additional C atom in a-MoN, mean of per-cell values, not corrected for tunneling
functional: RPBE + harmonic transition-state theory on rescaled r²SCAN geometries and vibrations
remark: not checked against measurements; a most stable site has a host atom moved to another place, and a lower one may have been missed; the glass itself settled at a saddle, which makes this unsure; leaves out a cell with no converged saddle; for H in metallic glasses such barriers are mostly above the measured ones; a learned potential made the glass; may be off by several orders of magnitude
log10 of the diffusion coefficient in m²/s at 25 °C: -56.8
log10 of the diffusion coefficient in m²/s at 100 °C: -46.7
log10 of the diffusion coefficient in m²/s at 400 °C: -28.8

amorphous In-Zn oxide (In:Zn = 2:1), O atom (bonded to 1 In and 2 Zn at 1.90 to 2.19 Å), defect-free, quenched sample 7
functional: r2SCAN
remark: such values missed their lab check; a learned potential made the glass
¹⁷O quadrupole coupling constant (C_Q): -2.05 MHz
quadrupolar asymmetry parameter ηQ: 0.46

amorphous indium gallium oxide with an atomic In:Ga ratio of 2:1, O atom (bonded to 4 In at 2.08 to 2.32 Å), defect-free, melt-quenched sample 3
functional: r2SCAN
remark: such values missed their lab check; a learned potential made the glass
¹⁷O quadrupole coupling constant (C_Q): -0.65 MHz
quadrupolar asymmetry parameter ηQ: 0.72

the gas-phase reaction Ru(C2H5)Cp(CO)2 + Si(CH3)(OSiH3)3 → Ru(CH3)Cp(CO)2 + Si(OSiH3)3(CH2CH3), second reactant: a molecular model of a methyl; surface modeled: a low-k organosilicate
functional: transition-state theory with Eckart tunneling on PW6B95-D3(BJ)//ωB97X-D3(BJ)
remark: not checked against measurements; part of the path wasn't followed, so the barrier may be higher; another path may be far faster
decadic logarithm of the reaction rate constant in cm³ per molecule per second at 100 °C in the high-pressure limit: -56.6
decadic logarithm of the reaction rate constant in cm³ per molecule per second at 200 °C in the high-pressure limit: -48.3
decadic logarithm of the reaction rate constant in cm³ per molecule per second at 300 °C in the high-pressure limit: -42.9
decadic logarithm of the reaction rate constant in cm³ per molecule per second at 400 °C in the high-pressure limit: -39.0